{"compound": "reaction N2H4* → 2 NH2* on Ru(0001) precovered with 1.3 PhEt per nm²", "system": "1.59 nm² cell, PhEt: ethylbenzene", "method": "rev-vdW-DF2", "remark": "this method missed its lab check on clean surfaces' barriers; the clean surface's cell may differ in width", "energy of the transition state less that on the clean surface, both relative to the gas [eV]": 0.39}